r2SCAN run on zinc-blende GeSi, W dopant on a Ge site (W_Ge), ordered structure, -2 charge state finished: direction-independent on-site spring constant k of tungsten = 21.6 eV/Å²